Computed values

Task: estimate the r²SCAN+rVV10 result for Ni(BrO$_{4}$)$_{2}$·6H$_{2}$O (P$\bar{3}$).
Answer: shear modulus G 9.9 GPa, Young modulus 26.2 GPa, negative ratio of transverse to axial strain 0.33, crystallographic density D$_{x}$ 2.91 g/cc, incompressibility K 25.2 GPa and universal elastic anisotropy (A$_{U}$) 0.77

Task: estimate the r²SCAN+rVV10 result for Sn$_{2}$BiSb$_{2}$ (R$\bar{3}$m).
Answer: resistivity–mean free path product along the worst axis 11.3 ×10⁻¹⁶ Ω m²

Q: What does r2SCAN give for ThNi$_{2}$Ge$_{2}$ (I4/mmm)?
A: The average QTAIM atomic volume of Th is 21.6 Å3, the average QTAIM atomic volume of Ni is 13.6 Å3 and the average QTAIM atomic volume of Ge is 17.4 Å3.

Task: estimate the r2SCAN result for Fe$_{3}$GaAl$_{2}$ (Pmmm).
Answer: gallium electric field gradient (V$_{zz}$) -4.28 ×10²¹ V/m², Ga-site field-gradient asymmetry parameter 0.59, magnitude of C$_{Q}$(Ga) 17.7 MHz, highest ν$_{NQR}$(Ga) 9.35 MHz, aluminum electric field gradient (V$_{zz}$) -1.17 ×10²¹ V/m² and Al-site field-gradient asymmetry parameter 0.36

Q: What does r2SCAN give for Ba$_{5}$Al$_{5}$Sn (P$\bar{6}$m2)?
A: The plasma frequency ω$_{p}$ is 2.27 eV, the Fermi velocity v$_{F}$ (rms) is 4.85 ×10⁵ m/s, the ρλ is 51.1 ×10⁻¹⁶ Ω m², the min. plasma freq. is 2.04 eV, the highest plasma frequency ω$_{p}$ in any direction is 2.38 eV and the ρ$_{0λ}$ along the best axis is 47.9 ×10⁻¹⁶ Ω m².

Q: What does r2SCAN give for TiNi$_{6}$Al$_{6}$ (Immm)?
A: The local magnetic moment on Ti is 0.66 Bohr magnetons.

Task: estimate the r2SCAN result for SrNiIr (Imma) (remark: metallic, and in good metals electrons carry most of the heat).
Answer: Pugh ratio (K/G) 2.54, longitudinal sound velocity 4.18 km/s, transverse sound velocity 2.12 km/s, mean acoustic wave velocity 2.38 km/s, Debye temp. 271 K and glass limit of κ$_{lat}$ 0.69 W/(m·K)

Task: estimate the r²SCAN shifted to the HSE06 gap result for Cs$_{3}$NaHg$_{2}$F$_{8}$ (P$\bar{3}$m1).
Answer: direct-transition absorption onset at α = 1 × 10⁴ cm⁻¹ 4.77 eV, calculated absorption onset energy minus bandgap 0.07 eV, direct-transition absorption onset at α = 10 × 10⁴ cm⁻¹ 5.51 eV, coefficient of direct absorption for 589 nm light 0.00 per μm and ideal PCE at 0.5 μm absorber thickness (direct transitions only) 0.0 %